DFT results

(11-20) GaZnMg surface in P-6m2, 8.7 Å film by DFT (PBEsol) -> surface energy 0.91 J/m2
(110) fluorite-type Sn2Pt surface, 11.4 Å film by r2SCAN meta-GGA -> surface energy 0.65 J/m2
TaIrCo in P63/mmc, (10-10) surface, 14.6 Å film by PET-OMat-S (machine-learned potential) -> surface energy 2.40 J/m2
(11-20) Al2PtSr surface in R-3m, 8.6 Å film by HSE06 hybrid DFT (remark: doubtful: it includes the strain energy of another functional's geometry) -> surface energy 1.15 J/m2
(100) PtTa5 surface in C2/m, 14.4 Å film by HISS (remark: doubtful: it includes the strain energy of another functional's geometry) -> surface energy 3.96 J/m2
(10-10) Zn3Cu2Au3 surface in P-62m, 12.1 Å film by DFT-LDA (remark: doubtful: it includes the strain energy of another functional's geometry) -> surface energy 1.75 J/m2
(100) BiZrHf surface in I4mm, 11.2 Å film by HSE06 hybrid DFT (remark: doubtful: it includes the strain energy of another functional's geometry) -> surface energy 1.62 J/m2
(010) MoUC2 surface in Pnma, 7.9 Å film by DFT (PBEsol) -> surface energy 3.24 J/m2
(10-10) ZrYN2 surface in R-3m, 9.5 Å film by HSE06 hybrid DFT (remark: doubtful: it includes the strain energy of another functional's geometry) -> surface energy 2.59 J/m2
PtSnTe in Pca21, (100) surface, 13.0 Å film by PET-OMAD-S (machine-learned potential) -> surface energy 0.85 J/m2
(10-10) SnPtLu surface in P-62m, 19.1 Å film by PET-OMat-S (machine-learned potential) -> surface energy 1.17 J/m2
(010) Zn2MgO3 surface in Cc, 9.6 Å film by rigid-ion Morse (force field) -> surface energy 1.29 J/m2
Ru2ZnAl3 in P4/mmm, (101) surface, 8.7 Å film by r2SCAN meta-GGA -> surface energy 2.44 J/m2
CdZn2O3 in I-4m2, (100) surface, 8.3 Å film by HSE06 hybrid DFT -> surface energy 0.90 J/m2
(11-20) Cu3YP2 surface in P-3m1, 7.9 Å film by optPBE-vdW (remark: doubtful: it includes the strain energy of another functional's geometry) -> surface energy 1.01 J/m2
(11-20) AgAu2RhMg4 surface in R-3m, 9.1 Å film by HSE06 hybrid DFT (remark: doubtful: it includes the strain energy of another functional's geometry) -> surface energy 1.03 J/m2